Ti2AlSb3 (titanium aluminum antimonide) in #115; MACE-MPA-0 (machine-learned potential); cell volume per atom 20 Å^3/atom